Calculated properties

transition-state theory on r2SCAN+rVV10 gives the reaction [C5H7O2]* + HfCpCl3 → Cl* + [C5H7O2]Hf(C5H5)Cl2 (HfCpCl3 = trichloro(cyclopentadienyl)hafnium) at a full inhibitor layer of acetylacetone (enol) (bound by Hacac + NH2* → C5H7O2* + NH3; 3.4 per nm²) on a-Si3N4 with 4.3 NH2/nm² and 4.3 NH/nm² (lateral cell area 1.16 nm², under 10 Pa of gas) (remark: not checked against measurements; from a constrained structure, not a true saddle; its edge-sharing tetrahedra may be unusually reactive; one patch of a glass that a learned potential made; the slab has a lower form; with estimated vibrations) a Arrhenius activation energy of the reaction from the adsorbed state (250 °C) of 4.45 eV, a log10 of the prefactor of the reaction from the adsorbed state in s⁻¹ (250 °C) of 13.1, a log10 of the rate constant of the reaction from the adsorbed state in s⁻¹ (250 °C) of -29.8 and a log10 of the reaction probability per collision (250 °C) of -39.6.
transition-state theory on optB88-vdW//r2SCAN+rVV10 predicts that the reaction AlMe3 → C3H8Al* + H* (by C-H scission; AlMe3 = trimethylaluminium) at a full inhibitor layer of acetic acid (bound by AcOH → C2H3O2* + ½ H2; 7.6 per nm²), less one molecule per cell, on clean Ru(0001) (lateral cell area 1.57 nm², under 10 Pa of gas) (remark: not checked against measurements; an unconfirmed saddle; the inhibitors move aside, over an unknown barrier; with estimated vibrations) has a Arrhenius activation energy of the reaction from the adsorbed state (250 °C) of 0.61 eV, a log10 of the rate constant of the reaction from the adsorbed state in s⁻¹ (250 °C) of 7.3, a log10 of the reverse rate constant in s⁻¹ (250 °C) of 6.2 and a log10 of the reaction probability per collision (250 °C) of -3.7.
transition-state theory on HSE06-D3(BJ)//r2SCAN+rVV10 gives the reaction O-H* + Ge2H6 → O-GeH2(GeH3)* + H2 on non-crystalline SiO2 with 4.1 surface OH groups per square nanometer (lateral cell area 1.45 nm², under 10 Pa of gas) (remark: r2SCAN+rVV10 missed its lab check on sticking probabilities; one patch of a glass that a learned potential made; the slab has a lower form) a Arrhenius activation energy of the reaction from the adsorbed state (250 °C) of 1.84 eV, a log10 of the rate constant of the reaction from the adsorbed state in s⁻¹ (250 °C) of -6.1, a log10 of the reverse rate constant in s⁻¹ (250 °C) of -6.4 and a log10 of the reaction probability per collision (250 °C) of -16.1.
transition-state theory on r2SCAN+rVV10 predicts that the reaction N-H* + Ru(cymene)(chd) → N-Ru(cymene)(chd·H)* (Ru(cymene)(chd) = (1,3-cyclohexadiene)(p-cymene)ruthenium) on AlN(0001), with NH2 on three in four of the top Al atoms and NH3 on the rest (1.00 nm² cell, gas at 10 Pa) (remark: this method missed its lab check on sticking probabilities; a higher saddle may lie on the way; a lower path may exist; crowded by its periodic images; the polar slab has an unscreened field) has a Arrhenius activation energy of the reaction from the adsorbed state (250 °C) of 2.11 eV, a log10 of the prefactor of the reaction from the adsorbed state in s⁻¹ (250 °C) of 11.9, a log10 of the rate constant of the reaction from the adsorbed state in s⁻¹ (250 °C) of -8.4 and a log10 of the forward rate per site in s⁻¹, ignoring the reverse reaction (250 °C) of -14.7.
transition-state theory on r2SCAN+rVV10 predicts that the reaction HfCl4 → HfCl3* + Cl* at a full inhibitor layer of pivalic acid (bound by tBuCOOH → C5H9O2* + ½ H2; 3.4 per nm²), less one molecule per cell, on clean Cu(111) (lateral cell area 1.48 nm², under 10 Pa of gas) (remark: not checked against measurements; the inhibitors move aside, over an unknown barrier; with estimated vibrations) has a Arrhenius activation energy of the reaction from the adsorbed state (250 °C) of 0.44 eV, a log10 of the prefactor of the reaction from the adsorbed state in s⁻¹ (250 °C) of 13.1, a log10 of the rate constant of the reaction from the adsorbed state in s⁻¹ (250 °C) of 8.9, a log10 of the reverse rate constant in s⁻¹ (250 °C) of 8.7 and a log10 of the forward rate per site in s⁻¹, ignoring the reverse reaction (250 °C) of 4.1.
transition-state theory on rev-vdW-DF2//r2SCAN+rVV10 predicts that the reaction O-H* + Mo(MeCp)(CO)2(NO) → O-Mo(CO)2(NO)* + MeCpH (Mo(MeCp)(CO)2(NO) = dicarbonyl(methylcyclopentadienyl)(nitrosyl)molybdenum) on non-crystalline TiO2 with 4.1 surface OH groups per square nanometer (lateral cell area 1.46 nm², under 10 Pa of gas) (remark: this method missed its lab check on sticking probabilities; one patch of a glass that a learned potential made) has a Arrhenius activation energy of the reaction from the adsorbed state (250 °C) of 0.90 eV, a log10 of the rate constant of the reaction from the adsorbed state in s⁻¹ (250 °C) of 4.1, a log10 of the reverse rate constant in s⁻¹ (250 °C) of 8.2 and a log10 of the reaction probability per collision (250 °C) of -7.7.
transition-state theory on optB88-vdW//r2SCAN+rVV10 predicts that the reaction O-H* + Hf(NMe2)4 → O-Hf(NMe2)3* + HNMe2 (Hf(NMe2)4 = tetrakis(dimethylamido)hafnium) at a full inhibitor layer of pivalic acid (bound by tBuCOOH + OH* → C5H9O2* + H2O; 3.3 per nm²), less one molecule per cell, on non-crystalline HfO2 with 6.7 surface OH groups per square nanometer (lateral cell area 1.19 nm², under 10 Pa of gas) (remark: not checked against measurements; one patch of a glass that a learned potential made; with estimated vibrations) has a Arrhenius activation energy of the reaction from the adsorbed state (250 °C) of 0.92 eV, a log10 of the rate constant of the reaction from the adsorbed state in s⁻¹ (250 °C) of -1.0, a log10 of the reverse rate constant in s⁻¹ (250 °C) of 10.1 and a log10 of the reaction probability per collision (250 °C) of -8.1.
transition-state theory on rev-vdW-DF2//r2SCAN+rVV10 gives the reaction pyridine → C5H5N(H)* (in which the surface's O-H bond parts, with what it took from the surface in brackets) on amorphous Ta2O5 with 4.7 OH per nm² (1.27 nm² cell, gas at 10 Pa) (remark: this method missed its lab check on sticking probabilities; from a constrained structure, not a true saddle; one patch of a glass that a learned potential made; the slab has a lower form; with estimated vibrations) a Arrhenius activation energy of the reaction from the adsorbed state (250 °C) of 0.22 eV, a log10 of the rate constant of the reaction from the adsorbed state in s⁻¹ (250 °C) of 10.3 and a log10 of the forward rate per site in s⁻¹, ignoring the reverse reaction (250 °C) of 4.4.
transition-state theory on optB88-vdW//r2SCAN+rVV10 gives the reaction MoF6 → MoF5* + F* on clean TiN(100) surface (lateral cell area 1.16 nm², under 10 Pa of gas) (remark: r2SCAN+rVV10 missed its lab check on sticking probabilities; a structure isn't fully relaxed; the path was followed in a higher electronic state) a Arrhenius activation energy of the reaction from the adsorbed state (250 °C) of 0.38 eV, a log10 of the rate constant of the reaction from the adsorbed state in s⁻¹ (250 °C) of 9.7, a log10 of the reverse rate constant in s⁻¹ (250 °C) of -8.7 and a log10 of the reaction probability per collision (250 °C) of 0.0.
transition-state theory on optB88-vdW//r2SCAN+rVV10 gives the reaction MoO2Br2 → MoO2Br* + Br* at a full inhibitor layer of bis(dimethylamino)dimethylsilane (bound by SiMe2(NMe2)2 → SiC6H17N2* + ½ H2; 2.0 per nm²) on bare Mo(110) (1.54 nm² cell, gas at 10 Pa) (remark: not checked against measurements; from a constrained structure, not a true saddle; the adsorbed precursor is ionized, so this holds only at about one per cell; the inhibitors move aside, over an unknown barrier; the rate leaves out the wait in a deeper state, so may be far too fast; the top may be a constrained point on the way into the layer; with estimated vibrations) a Arrhenius activation energy of the reaction from the adsorbed state (400 °C) of 0.31 eV and a log10 of the rate constant of the reaction from the adsorbed state in s⁻¹ (400 °C) of 10.1.
transition-state theory on rev-vdW-DF2//r2SCAN+rVV10 predicts that the reaction Mo(CO)6 → Mo(CO)5* + CO* at a full inhibitor layer of (dimethylamino)trimethylsilane (bound by SiMe3(NMe2) → SiC5H14N* + ½ H2; 2.0 per nm²) on clean W(110) (lateral cell area 1.48 nm², under 10 Pa of gas) (remark: not checked against measurements; from a constrained structure, not a true saddle; the inhibitors move aside, over an unknown barrier; the rate leaves out the wait in a deeper state, so may be far too fast; the top may be a constrained point on the way into the layer; with estimated vibrations) has a Arrhenius activation energy of the reaction from the adsorbed state (250 °C) of 0.13 eV, a log10 of the rate constant of the reaction from the adsorbed state in s⁻¹ (250 °C) of 9.2, a log10 of the reverse rate constant in s⁻¹ (250 °C) of -21.4 and a log10 of the reaction probability per collision (250 °C) of -4.7.
transition-state theory on rev-vdW-DF2//r2SCAN+rVV10 predicts that the reaction O-H* + RuO4 → O-RuO3(OH)* on Cu2O(100) with 5.6×10¹⁴ cm⁻² bridging OH (copper native oxide model) (lateral cell area 1.43 nm², under 10 Pa of gas) (remark: this method missed its lab check on sticking probabilities; a lower path may exist; a structure isn't fully relaxed; an electron probably moves on adsorption; its electronic state is in doubt; the path was followed in a higher electronic state) has a Arrhenius activation energy of the reaction from the adsorbed state (250 °C) of 0.92 eV, a log10 of the rate constant of the reaction from the adsorbed state in s⁻¹ (250 °C) of 3.6 and a log10 of the forward rate per site in s⁻¹, ignoring the reverse reaction (250 °C) of 3.5.
transition-state theory on r2SCAN+rVV10 predicts that the reaction [C4H7O2]* + Mo(CO)6 → [C4H7O2]Mo(CO)5* + CO at a full inhibitor layer of butanoic acid (bound by nPrCOOH + OH* → C4H7O2* + H2O; 4.5 per nm²), less one molecule per cell, on non-crystalline Al2O3 with 7.2 surface OH groups per square nanometer (lateral cell area 1.11 nm², under 10 Pa of gas) (remark: not checked against measurements; an unconfirmed saddle; one patch of a glass that a learned potential made; the reference layer relaxed to a lower form; the slab has a lower form; with estimated vibrations) has a Arrhenius activation energy of the reaction from the adsorbed state (250 °C) of 1.62 eV, a log10 of the prefactor of the reaction from the adsorbed state in s⁻¹ (250 °C) of 11.4, a log10 of the rate constant of the reaction from the adsorbed state in s⁻¹ (250 °C) of -4.2, a log10 of the reverse rate constant in s⁻¹ (250 °C) of 8.8 and a log10 of the reaction probability per collision (250 °C) of -13.1.
transition-state theory on r2SCAN+rVV10 predicts that the reaction [C4H10O3P]H* + Ru(EtCp)2 → [C4H10O3P]Ru(EtCp)* + EtCpH (Ru(EtCp)2 = bis(ethylcyclopentadienyl)ruthenium) at a full inhibitor layer of butylphosphonic acid (bound by BuPO3H2 + OH* → PC4H10O3* + H2O; 4.5 per nm²) on hydroxylated monoclinic ZrO2(-111), with 4.5 bridging OH per nm² (1.33 nm² cell, gas at 10 Pa) (remark: not checked against measurements; the reference layer relaxed to a lower form; with estimated vibrations) has a Arrhenius activation energy of the reaction from the adsorbed state (250 °C) of 2.94 eV, a log10 of the prefactor of the reaction from the adsorbed state in s⁻¹ (250 °C) of 12.5, a log10 of the rate constant of the reaction from the adsorbed state in s⁻¹ (250 °C) of -15.9, a log10 of the reverse rate constant in s⁻¹ (250 °C) of 4.7, a Arrhenius activation energy of desorption of the gaseous product (250 °C) of 1.00 eV and a log10 of the prefactor of desorption of the gaseous product in s⁻¹ (250 °C) of 16.3.
transition-state theory on r2SCAN+rVV10 gives the reaction MoCl5 → MoCl4* + Cl* at a full inhibitor layer of aniline (bound by aniline + OH* → C6H6N* + H2O; 3.6 per nm²) on wurtzite CoO(0001) with 5.7 bridging OH per nm² (a model of cobalt's native oxide) (1.40 nm² cell, gas at 10 Pa) (remark: not checked against measurements; from a constrained structure, not a true saddle; its electronic state is in doubt; the adsorbed precursor is ionized, so this holds only at about one per cell; the rate leaves out the wait in a deeper state, so may be far too fast; the top may be a constrained point on the way into the layer; with estimated vibrations) a Arrhenius activation energy of the reaction from the adsorbed state (400 °C) of 0.56 eV, a log10 of the prefactor of the reaction from the adsorbed state in s⁻¹ (400 °C) of 12.5, a log10 of the rate constant of the reaction from the adsorbed state in s⁻¹ (400 °C) of 8.3 and a log10 of the forward rate per site in s⁻¹, ignoring the reverse reaction (400 °C) of 4.1.
transition-state theory on optB88-vdW//r2SCAN+rVV10 gives the reaction SiCl4 → SiCl3* + Cl* (opening one of the surface's Si-Si bonds) on 2×1-reconstructed Si(100) with both atoms of each dimer terminated by one Cl apiece (lateral cell area 1.18 nm², under 10 Pa of gas) (remark: r2SCAN+rVV10 missed its lab check on sticking probabilities) a Arrhenius activation energy of the reaction from the adsorbed state (250 °C) of 3.55 eV, a log10 of the rate constant of the reaction from the adsorbed state in s⁻¹ (250 °C) of -22.1, a log10 of the reverse rate constant in s⁻¹ (250 °C) of -1.7 and a log10 of the forward rate per site in s⁻¹, ignoring the reverse reaction (250 °C) of -30.9.